Calculated properties

Ca3Pt2Ga2 (Pbcm) by DFT-r2SCAN => EFG V$_{zz}$ (Pt) 31.5 ×10²¹ V/m², η of the EFG at Pt 0.60
RbOsV$_{2}$O$_{8}$ (P-1) by DFT-r2SCAN => electron occupation of the 2p subshell per oxygen atom 4.8, O 2p-band center vs. VBM (occupied states) -3.45 eV
Sr$_{3}$GaBi (C2/m) by r2SCAN+rVV10 => magnetic moment 0.00 μB/atom
amorphous Co69B24Zr7 by DFT-r2SCAN (remark: a learned potential made the glass; the density missed its lab check) => mean coordination by solid-angle shells 11.975, mean bond length by solid-angle shells 2.432 Å